Simulation summary

Q: What does BLYP give for BaCl₄Sr (R3̄m)?
A: The electron effective mass is 0.39 m_e.

Q: What does PBEsol give for AgAs₂NaRa (F222)?
A: The density of states within about 0.4 eV of the Fermi level is 0.271 states/eV per atom, the shear modulus (Hill average) is 26.80 GPa, the Young's modulus (Hill average) is 67.55 GPa, the Poisson's ratio (Hill average) is 0.260, the longitudinal speed of sound in a polycrystal is 3.484 km/s and the transverse speed of sound in a polycrystal is 1.984 km/s.

Task: estimate the vdW-DF3-opt2 result for CuRbTe₃ (C2/c) (remark: doubtful: it includes the strain energy of another functional's geometry).
Answer: formation energy -0.34 eV/atom

Q: What does PBEsol give for neutral antisite nickel on the gold sublattice in Au₂NiZn (P4/mmm) (supercell size: 32 atoms, reference: pure elements)?
A: The formation energy is 0.25 eV.

Q: What does DD-r2SCANH give for CaI₆Th (R3̄)?
A: The computed widest gap near the Fermi level is 4.991 eV and the computed gap between filled and empty levels is 4.991 eV.

Task: estimate the PET-OMat-S (machine-learned potential) result for Ta₈V (I4/mmm).
Answer: volume 17.8 Å³/atom

Task: estimate the HSE06 result for the (1 0 0) facet of NaORb (P4/nmm) (10.1 Å slab).
Answer: electron affinity 1.09 eV

Task: estimate the r2SCAN result for SeSn₃Te₂ (P3̄m1).
Answer: volume 30.5 Å³/atom

Q: What does BLYP give for Ru substituting for Zn in Cu2ZnSnS4 (I-4) (1 in 5)?
A: The computed gap between filled and empty levels is 0.000 eV.

Task: estimate the r2SCAN result for Sr4RuFe3O12 (P4/mmm).
Answer: spin polarisation near the Fermi level 21.56 % and largest spin moment on one atom 3.813 μB

Q: What does HSE06 give for substitutional iodine on the bromine site (site 3 of 4) in Br₁₂CSc₇ (R3) (1 out of 24) (remark: doubtful: the cells may differ in a second way, such as a distortion that only some of them made, so their differences needn't come from the stated change)?
A: The density of states within about 0.4 eV of the Fermi level is 0.248 states/eV per atom.

Q: What does HSE06 give for the (101̄0) facet of Cu₃SiTi₂ (P6₃/mmc) (8.4 Å slab)?
A: The magnetic moment is 0.50 μB/atom.

Q: What does LDA give for VZrCN (R-3m)?
A: The density of states within about 0.4 eV of the Fermi level is 0.495 states/eV per atom.

Q: What does LDA give for the (110) surface of Ti2NbZn3 (P4/mmm) (6.0 Å film)?
A: The density of states within about 0.2 eV of the Fermi level is 1.363 states/eV per atom.

Q: What does HSE06 give for substitutional aluminum on the indium site in Au₅In (R32) (1 out of 4) (remark: doubtful)?
A: The density of states within about 0.4 eV of the Fermi level is 0.249 states/eV per atom.

Q: What does r2SCAN+rVV10+SOC give for neutral antisite gold on the zinc sublattice in Au₃Ga₄Sr₂Zn (P4̄m2) (supercell size: 40 atoms, reference: pure elements) (remark: doubtful: it includes the strain energy of another functional's geometry)?
A: The formation energy is -0.54 eV.

Q: What does LDA give for the (1 0 0) facet of GeSn₄Te₅ (I4) (14.7 Å slab)?
A: The ionization potential is 4.68 eV.

Q: What does r2SCAN give for neutral antisite gallium on the phosphorus sublattice (next to 4 Ga) in Ga₂InP₃ (Pmn2₁) (periodic cell with 24 atoms) (remark: doubtful: the moment doesn't fit the electron count, so bands are partly filled on this k-mesh)?
A: The net spin moment of the cell is 0.778 μB and the largest spin moment on one atom is 0.121 μB.

Q: What does PBEsol give for the (110) surface of TaMoNiAl (F-43m) (10.8 Å film)?
A: The surface energy is 2.33 J/m2.

Task: estimate the r2SCAN+rVV10 result for the (112̄0) facet of CaHPZn (P6₃mc) (4.0 Å slab).
Answer: ionization potential 4.72 eV

Task: estimate the PBEsol result for NaCa2NSe (P4/mmm) (remark: doubtful: it relaxed to a cell whose proportions differ from the given one's by over 8%).
Answer: volume 20.3 Å³/atom

Task: estimate the HSE03+SOC result for the (0 1 0) facet of Cs₂NaO₄V (P2₁/m) (12.3 Å slab).
Answer: ionization potential 5.89 eV

Q: What does r2SCAN give for the (11-20) surface of Ti2CSb (R-3m) (4.8 Å film)?
A: The density of states within about 0.2 eV of the Fermi level is 0.735 states/eV per atom.

Q: What does HSE06+D3(BJ) give for Se₅TeTi₃ (P31m) (remark: doubtful: it includes the strain energy of another functional's geometry)?
A: The formation energy is -1.19 eV/atom.

Q: What does PBEsol+DMFT give for a (100) film of CuAl8 (about 8 Å thick ({110} on the underlying cubic axes), with Ti for the outermost Al)?
A: The computed band gap is 0.00 eV.

Task: estimate the GAM result for the (11-20) surface of Zn5SSe3Te (R3m) (6.0 Å film).
Answer: computed band gap 1.97 eV

Task: estimate the r2SCAN+rVV10 result for CaCo₂P₂ (I4/mmm).
Answer: computed band gap 0.00 eV

Q: What does PBEsol give for Ga₅In₂Sb₇ (Cm)?
A: The formation energy is -0.10 eV/atom.

Q: What does HSE06 give for a neutral oxygen vacancy defect (1-fold site) in CdO₃V (Pnma) (supercell size: 40 atoms, reference: pure elements)?
A: The formation energy is 4.76 eV.

Task: estimate the HSE06 result for substitutional gallium on the molybdenum site in C₄MoSi₂Ta (P3m1) (1 out of 4).
Answer: density of states within about 0.4 eV of the Fermi level 0.246 states/eV per atom

Q: What does LDA give for substitutional phosphorus on the nitrogen site (site 3 of 3) in Mo₄N₅W (P6̄m2) (1 out of 20) (remark: doubtful: it includes the strain energy of another functional's geometry)?
A: The substitution energy is 2.37 eV.

Q: What does vdW-DF2 give for substitutional arsenic on the selenium site in CaCs₂Se₂ (C2/c) (1 out of 12) (remark: doubtful)?
A: The computed widest gap near the Fermi level is 1.295 eV.